Task: estimate the SevenNet-l3i5 (machine-learned potential) result for the hexagonal Mn3Sn (0001) surface (P6_3/mmc, No. 194) (film 6.4 angstroms in thickness).
Answer: surface energy 1.15 J/m²

Q: What does GGA-PBE give for the orthorhombic HfMo (010) surface (Cmmm, No. 65) (film 7.4 angstroms in thickness)?
A: The surface energy is 1.67 J/m².